HSE06 gives KMn₃FeO₈ (space group Cm, no. 8) a calculated band gap of 2.7 eV.
r2SCAN predicts that TiTa3Fe8 (space group R3m) has a calculated band gap of 0.0 eV.
r2SCAN predicts that Tl2ThU3O12 (space group R-3m) has a calculated band gap of 2.2 eV.
HSE06 predicts that Na₂USn₂S₆ (space group C2/m, no. 12) has a calculated band gap of 1.4 eV.
HSE06 gives Ag2CdI4 (space group I-42m) a calculated band gap of 2.8 eV.
HSE06 gives V2MoO6 (space group P42/mnm) a calculated band gap of 0.0 eV.
HSE06 gives AgCo5Se8 (space group Cm) a calculated band gap of 0.0 eV.
r2SCAN+rVV10 predicts that AuBi₂ (space group Fm3̄m, no. 225) has a calculated band gap of 0.0 eV.
HSE06 predicts that MnHfF₆ (space group Fm3̄m, no. 225) has a calculated band gap of 6.2 eV.
HSE06 predicts that C6H2CaO4S (space group Pbcm) has a calculated band gap of 3.7 eV.
r2SCAN gives Li₃CrNp₂Se₆ (space group C2/m, no. 12) a calculated band gap of 0.2 eV.
HSE06 gives BaLaCuTiO6 (space group Pmma) a calculated band gap of 1.7 eV.